- Hf2N2Te (space group P-3m1): DFT-r2SCAN B_0 150 GPa
- LaTiN2 (space group No. 62): DFT-r2SCAN B_0 167 GPa